DFT results

We ran r2SCAN on an additional F atom in a-Ta4N5 (avg. across cells) (remark: not checked against measurements; a most stable site has a host atom moved to another place, and a lower one may have been missed; an unconverged hop may be higher; a learned potential made the glass) and found that its zero-point correction to the activation energy of diffusion is 0.00 eV.